DFT results

crystal & system & theory & remark & Pt Bader charge (ground state) [e] \\
\hline
Pt(111)/a-HfO$_{2}$/Pt(111) & Pt atom (bonded to 12 Pt at 2.74 to 2.83 Å; 4.6 Å into the electrode from the electrode's outer plane) in a stack & DFT (r2SCAN) & one small model of the interface; the stack has a lower, rebuilt form & 0.02 \\